Q: What does HISS give for a peroxide defect formed by hole self-trapping (charge state +2) in amorphous In-Ga-Zn-O (In:Ga:Zn = 4:2:3) (on atoms within a few angstroms of one oxygen site at the valence band top, originally bonded to gallium at 1.83 Å and zinc at 1.89 and 1.92 Å) (remark: a learned potential made the glass; not checked against measurements, and a related check on crystals missed; a single hole may be bound too weakly; one site in one model)?
A: The effective correlation energy U is -1.36 eV.

Task: estimate the r2SCAN result for substitutional N at the O site in a-InGaZnO with In:Ga:Zn = 3:1:2 (O site with Ga–O = 1.95 Å and In–O = 2.08, 2.19, 2.27 Å before defect formation) (remark: a learned potential made the glass; not checked against measurements, and a related check on crystals missed; a single hole may be bound too weakly; one site in one model).
Answer: effective correlation energy U -0.61 eV

Task: estimate the r2SCAN result for interstitial O in amorphous InGaZnO4 (cooled at 270 K/ps) (at a site where it rests at charge 0 as a peroxide ion, with O bonded to Ga at 1.84 Å, Zn at 2.01 Å, and O bonded to In at 2.13 Å) (remark: a learned potential made the glass; not checked against measurements, and a related check on crystals missed; a single hole may be bound too weakly; one site in one model; a lower form of another sort isn't counted).
Answer: effective correlation energy U -0.41 eV

Task: estimate the r2SCAN result for an interstitial O2 molecule in amorphous In-Ga-Zn oxide (In:Ga:Zn = 1:3:2) (at a site beside a void where it rests at charge 0 as a triplet O2 molecule, with O bonded to no metal, and O bonded to no metal) (remark: a learned potential made the glass; not checked against measurements, and a related check on crystals missed; one site in one model).
Answer: effective correlation energy U -0.22 eV

Q: What does HISS give for oxygen vacancy near the a-Al2O3/a-In3GaZn2O8 interface (distance to interface 2 = 4.2 Å, in a-Al2O3, Al coordination number 3) (remark: one site in one model; not converged with the cell's size; an unsure charge correction; a lower structure may be missing; the same calculation in HSE06 missed its lab check)?
A: The effective correlation energy U_eff at charge state +1 is -1.29 eV.

Task: estimate the HSE06 result for interstitial H near the interface of Al2O3 on Al0.25Ga0.75N(0001) (3.8 Å into the amorphous Al2O3 from interface 1, the Ga face, (0001), of Al0.25Ga0.75N against Al2O3, bonded to 1 O at charge +1, bonded to 2 Al at charge -1) (remark: one site in one model; its depth differs with its charge; this method missed its lab check).
Answer: effective correlation energy U_eff at charge state 0 -3.19 eV

Q: What does DD-PBE0 give for the N dopant at the O site of amorphous In-Zn-O with cation ratio In:Zn = 2:1 (at an O site originally bonded to Zn at 1.87 Å, In at 2.04 Å, Zn at 2.05 Å) (remark: a learned potential made the glass; not checked against measurements, and a related check on crystals missed; a single hole may be bound too weakly; one site in one model)?
A: The effective correlation energy U is 0.20 eV.

Task: estimate the TASK result for interstitial H near the interface of amorphous ZrO2 on amorphous Al2O3 (0.6 Å into the amorphous Al2O3 from interface 1, bonded to 1 O at charge +1, bonded to 1 Al + 1 Zr at charge -1) (remark: one site in one model; the H stays a proton, with its electrons on the stack's own atoms; the same calculation in HSE06 missed its lab check).
Answer: effective correlation energy U_eff at charge state 0 -1.93 eV

Task: estimate the HISS result for O interstitial in amorphous In-Ga-Zn-O (In:Ga:Zn = 2:1:2) (site forming a peroxide in charge state 0, one O bonded to Zn (2.00 Å) and In (2.14 Å), the other to Zn (1.93 Å) and In (2.27 Å)) (remark: a learned potential made the glass; not checked against measurements, and a related check on crystals missed; a single hole may be bound too weakly; one site in one model).
Answer: effective correlation energy U -0.81 eV

Q: What does HSE06 (relaxed in HSE06) give for the N dopant at the O site of amorphous Ga-Zn-O with cation ratio Ga:Zn = 1:1 (on a host O site, original nearest neighbours Ga (1.92 Å), Ga (1.96 Å), Zn (2.00 Å) and Zn (2.21 Å)) (remark: a learned potential made the glass; not checked against measurements, and a related check on crystals missed; one site in one model)?
A: The effective correlation energy U is 0.24 eV.

Task: estimate the r2SCAN result for interstitial C near SiO2 on the (0001) and (000-1) faces of 4H-SiC (0.5 Å into 4H-SiC from interface 1 (Si-face (0001), SiO2/4H-SiC), 2 C + 1 Si bonds at q = +2, 1 C + 3 Si bonds at q = -2) (remark: one site in one model; a lower state of another sort isn't counted; its depth differs with its charge; the same calculation in HSE06 missed its lab check).
Answer: effective correlation energy U_eff at charge state -1 0.81 eV

Task: estimate the HISS result for interstitial H near the interface of pseudomorphic Si on Si0.75Ge0.25(001) (8.2-Å depth in Si0.75Ge0.25 relative to interface 1, 2 Si first neighbours at q = +1 versus 1 at q = -1) (remark: one site in one model; the same calculation in HSE06 missed its lab check).
Answer: effective correlation energy U_eff at charge state 0 -0.44 eV

Q: What does HISS give for interstitial H near the interface of Si4O5N2 on Si(001) (0.4 Å into the Si from interface 2, bonded to 1 Si at charge +1, bonded to 1 Si at charge -1) (remark: one site in one model; the same calculation in HSE06 missed its lab check)?
A: The effective correlation energy U_eff at charge state 0 is 0.23 eV.

Q: What does TASK give for an O vacancy near the interface of Al2O3 on GaN(0001) (2.9 Å into the amorphous Al2O3 from interface 2, the N face, (000-1), of GaN against Al2O3, at a site bonded to 3 Al) (remark: one site in one model; includes a wider rearrangement of the stack; a lower structure may be missing; the same calculation in HSE06 missed its lab check)?
A: The effective correlation energy U_eff at charge state +1 is -0.39 eV.

Task: estimate the DD-PBE0 result for the N dopant at the O site of amorphous In-Ga-O with cation ratio In:Ga = 2:1 (3-fold O site, pre-defect distances 1.86/1.94 Å to Ga and 2.26 Å to In) (remark: a learned potential made the glass; not checked against measurements, and a related check on crystals missed; a single hole may be bound too weakly; one site in one model).
Answer: effective correlation energy U -0.82 eV

Q: What does HSE06 give for interstitial H near the interface of amorphous Al2O3 on β-Ga2O3(-201) (on the a-Al2O3 side, 5.3 Å from interface 1, bonds: 1 O at charge +1, 2 Al at charge -1) (remark: one site in one model; this method missed its lab check)?
A: The effective correlation energy U_eff at charge state 0 is -4.17 eV.

Q: What does DD-PBE0 give for substitutional N at the O site in a-InGaZnO with In:Ga:Zn = 1:4:1 (site: O, original bonds: O–Ga 1.81 Å, O–Ga 1.93 Å, O–Ga 1.94 Å) (remark: a learned potential made the glass; not checked against measurements, and a related check on crystals missed; a single hole may be bound too weakly; one site in one model; includes a lasting rearrangement of the glass)?
A: The effective correlation energy U is -0.64 eV.

Q: What does DD-PBE0 give for O_i defect in amorphous In-Ga oxide, cation ratio In:Ga = 1:2 (site relaxing to a peroxide at q = 0, d(O–Ga) = 2.00 Å and d(O–In) = 2.27 Å on the first O, d(O–Ga) = 1.91, 2.02 Å on the second) (remark: a learned potential made the glass; not checked against measurements, and a related check on crystals missed; a single hole may be bound too weakly; one site in one model)?
A: The effective correlation energy U is -0.12 eV.

Q: What does TASK give for an N vacancy in the near-interface region of Si3N4 on polar-face GaN (3.4 Å deep in a-Si3N4 on Ga-face GaN (0001), interface 1, 3 Si neighbours) (remark: one site in one model; the same calculation in HSE06 missed its lab check)?
A: The effective correlation energy U_eff at charge state 0 is 0.48 eV.

Q: What does HISS give for an interstitial O2 molecule in amorphous Ga-Zn oxide (Ga:Zn = 2:1) (at a site beside a void where it rests at charge 0 as a triplet O2 molecule, with O bonded to Zn at 2.44 Å, and O bonded to no metal) (remark: a learned potential made the glass; not checked against measurements, and a related check on crystals missed; one site in one model)?
A: The effective correlation energy U is 0.16 eV.

Task: estimate the HSE06 (relaxed in HSE06) result for an intact O2 molecule in the interstitial space of amorphous In–Ga–Zn oxide (In/Ga/Zn = 3/2/1) (site: beside a void, form at q = 0: triplet O2, metal bonds: none on the first O, In at 2.58 Å on the second O) (remark: a learned potential made the glass; not checked against measurements, and a related check on crystals missed; one site in one model).
Answer: effective correlation energy U 0.39 eV

Q: What does DD-PBE0 give for O_i defect in amorphous In-Zn oxide, cation ratio In:Zn = 1:3 (at a site where it rests at charge 0 as a peroxide ion, with O bonded to Zn at 2.00 Å, Zn at 2.08 Å, Zn at 2.22 Å, and O bonded to Zn at 2.04 Å, In at 2.13 Å, Zn at 2.13 Å) (remark: a learned potential made the glass; not checked against measurements, and a related check on crystals missed; a single hole may be bound too weakly; one site in one model; a lower form of another sort isn't counted)?
A: The effective correlation energy U is -0.48 eV.

Task: estimate the HSE06 (relaxed in HSE06) result for an interstitial O2 molecule in amorphous In2O3 (at a site beside a void where it rests at charge 0 as a triplet O2 molecule, with O bonded to In at 2.62 Å, In at 2.64 Å, and O bonded to no metal) (remark: a learned potential made the glass; not checked against measurements, and a related check on crystals missed; one site in one model).
Answer: effective correlation energy U 0.41 eV

Task: estimate the HSE06 result for substitutional N at the O site in a-InGaZnO with In:Ga:Zn = 4:1:1 (oxygen position formerly bound to one gallium (1.82 Å) and two indium atoms (2.11, 2.17 Å)) (remark: a learned potential made the glass; not checked against measurements, and a related check on crystals missed; a single hole may be bound too weakly; one site in one model).
Answer: effective correlation energy U 0.47 eV

Q: What does TASK give for In_Al near the a-Al2O3/a-InGaZnO4 interface (distance to interface 1 = 0.2 Å, in a-InGaZnO4, O coordination number 5) (remark: one site in one model; the same calculation in HSE06 missed its lab check)?
A: The effective correlation energy U_eff at charge state +1 is -0.16 eV.

Task: estimate the TASK result for an O vacancy near the interface of HfO2 on SiO2 on Si(001) (in amorphous HfO2, 4.5 Å from the first SiO2/HfO2 interface (interface 2), site coordinated by 3 Hf) (remark: one site in one model; a nearby site is lower; a lower state of another sort isn't counted; not converged with the cell's size; a lower structure may be missing; the same calculation in HSE06 missed its lab check).
Answer: effective correlation energy U_eff at charge state +1 -0.52 eV

Q: What does r2SCAN give for substitutional N at the O site in a-InGaZnO with In:Ga:Zn = 5:1:3 (mean across sites) (remark: a learned potential made the glass; not checked against measurements, and a related check on crystals missed; a single hole may be bound too weakly)?
A: The effective correlation energy U is 0.33 eV.

Task: estimate the HSE06 result for oxygen vacancy near the a-SiO2/a-InGaZnO4 interface (model 2) (5.5 Å from interface 2 in a-InGaZnO4, coordinated by 3 Ga and 1 In) (remark: one site in one model; not converged with the cell's size; a lower structure may be missing; this method missed its lab check).
Answer: effective correlation energy U_eff at charge state +1 -0.96 eV

Task: estimate the HSE06 result for interstitial H near the Si3N4/Si(001) interface (1.6 Å into Si, measured from interface 2, 2 Si bonds (q = +1), 1 Si bonds (q = -1)) (remark: one site in one model; this method missed its lab check).
Answer: effective correlation energy U_eff at charge state 0 -0.29 eV

Task: estimate the HISS result for N on O's site in amorphous In-Zn oxide (In:Zn = 1:1) (at an O site originally bonded to Zn at 1.97 Å, In at 2.17 Å, In at 2.17 Å, In at 2.22 Å) (remark: a learned potential made the glass; not checked against measurements, and a related check on crystals missed; a single hole may be bound too weakly; one site in one model).
Answer: effective correlation energy U -0.29 eV

Q: What does HSE06 give for a Si dangling bond back-bonded to three O atoms near the interface of SiO2 on Si0.75Ge0.25(001) strained to Si (d_int = 3.6 Å (in a-SiO2, from interface #2)) (remark: one site in one model; this method missed its lab check)?
A: The effective correlation energy U_eff at charge state 0 is 1.77 eV.

Task: estimate the HSE06 result for Si_Hf near the a-HfO2/a-InGaZnO4 interface (distance to interface 2 = 2.5 Å, in a-HfO2, O coordination number 6) (remark: one site in one model; includes a wider rearrangement of the stack; this method missed its lab check).
Answer: effective correlation energy U_eff at charge state +1 -1.12 eV